Task: estimate the r2SCAN+rVV10 result for Mo2Te3S (space group P63/mmc).
Answer: magnetic moment 0.00 μ_B/atom

Task: estimate the r2SCAN result for V₃CrRe₅Al (space group I4/mmm).
Answer: magnetic moment 0.00 μ_B/atom